Simulation summary

Rb2CdF4 [I4/mmm] (+1.6% biaxial strain in the (001) plane, other dimensions held) was studied in r²SCAN, where its E_strain equals 3.018 meV per atom and its mean in-plane normal stress in the tension-positive convention equals 1.494 GPa. Cs3La3S3SeTe2 [No. 8] was studied in HISS, where its vt (polycrystal) equals 2.016 km/s and its Debye temperature (elastic) equals 201.2 K. In2STe2 [No. 44] was studied in PET-OMat-S (machine-learned potential), where its E_f equals -0.39 eV per atom. Co2Cr [No. 194] was studied in vdW-DF2, where its min. optical phonon freq. at Γ (imag. as negative) equals 74.15 cm^-1. Re4S4Se3Te [No. 160] was studied in vdW-DF3-opt1, where its cell volume per atom equals 19.3 Å³ per atom. Mg2PbSe4Zn [No. 121] was studied in DFT-LDA, where its C13 equals 46.71 GPa, its C33 equals 41.56 GPa, its C44 equals 12.01 GPa, its νH equals 0.448, its vL (polycrystal) equals 3.277 km/s and its vt (polycrystal) equals 1.009 km/s. Br5ClHg4I2 [No. 42] was studied in HSE06+D3(BJ), where its cell volume per atom equals 33.1 Å³ per atom. Within rVV10, Se5Te3W4 [No. 156] ([1-100] axis strained uniaxially by +1%) (remark: without LO-TO splitting) is found to have a highest Γ-point phonon frequency of 279 cm^-1. Within rVV10, P8S3Se [No. 8] is found to have a cell volume per atom of 21.2 Å³ per atom. BiLaO6Sc2 [No. 146] was studied in r²SCAN, where its E_f equals -3.18 eV per atom. Within PET-OMAD-S (machine-learned potential), Ag2CuMg [No. 139] (under biaxial strain of -2.4% in the (110) plane) is found to have a min. optical phonon freq. at Γ (imag. as negative) of 96.20 cm^-1. Within GGA-PBEsol, Mg3HgS2SeTe [Cm] (remark: doubtful) is found to have a directionally averaged hole effective mass (harmonic mean) of 0.653 m_e. Within r²SCAN, ScBS3 [C2/m] is found to have a static dielectric constant of 15.6. Within GGA-PBEsol, BrI5IrLiRb2 [No. 8] is found to have a cell volume per atom of 35.9 Å³ per atom. Within r²SCAN, GaN2SnTi4 [No. 187] is found to have a basal-plane ρe-ph at 300 K of 21.77 μΩ-cm, a phonon-limited resistivity along the c axis at 300 K of 48.73 μΩ-cm, a dimensionless electron–phonon coupling λel-ph of 0.421 and an electron mean free path at 300 K of 5.870 nm. Within PET-OMat-S (machine-learned potential), AlGaLu6N2 [No. 225] is found to have an E_f of -1.00 eV per atom.